Simulation summary

We ran r²SCAN+rVV10//rev-vdW-DF2 on the H-transfer step from adsorbed CH3NC to the Mo(110) surface, CH3NC* → CH2NC* + H* (remark: the same calculation in rev-vdW-DF2 missed its lab check) and found that its barrier height from the adsorbed reactant to the transition state is 0.99 eV.
We ran RPBE//rev-vdW-DF2 on the H-transfer step from adsorbed CH3C(CH3)O to the Ru(0001) surface, CH3C(CH3)O* → CH3C(CH2)O* + H* (remark: the reactant is unbound in this method, so this means little) and found that its barrier height from the adsorbed reactant to the transition state is 0.37 eV.